Calculated properties

Formula, Space group, Theory, Bulk modulus K [GPa]
In2Bi3SbTe2, P1, PET-OMat-S (machine-learned potential), 21
orthorhombic Hg3S2Se, "Pmn2_1, #31", PET-OMAD-S (machine-learned potential), 54
ZrTaSi2Te2, Imma, HSE06+D3(BJ), 80
rhombohedral Li2CdPbBr6, "R3, #146", PBEsol, 25
rhombohedral La2ZnPdO6, "R-3, #148", PET-OMat-S (machine-learned potential), 145
LaLu3Se4F4, Imm2, SevenNet-0 (machine-learned potential), 89
orthorhombic HfZrN, "Pmn2_1, #31", PBEsol, 192
orthorhombic TaPdIn, "Cmcm, #63", PBEsol, 169
hexagonal Hf4ZnSnN2, "P-6m2, #187", PBEsol, 158
Hg7S2Se2Te3, R3m, Stillinger-Weber (force field), 49
tetragonal SrLa2AlC, "P4/mmm, #123", HSE06, 49
NiAgTe, P4/nmm, HSE06, 85